DFT results

ordered In$_{0.875}$Al$_{0.125}$N (Pm, No. 6) ((001)-plane biaxial strain: +1%, cell clamped out of plane) was studied in r²SCAN, where its energy relative to the unstrained cell equals 2.802 meV/atom and its mean in-plane stress, positive in tension equals 3.290 GPa.
Within GGA-PBE, ordered Zn$_{0.25}$Cd$_{0.75}$O (P-43m, No. 215) (-1% isotropic strain within the (111) plane) is found to have an energy relative to the unstrained cell of 1.589 meV/atom.